DFT results

Compound & Space group & Theory & ΔH$_f$ [eV/atom] \\
\hline
YRh4Si2 & Pnma & DFT-r2SCAN & -1.0 \\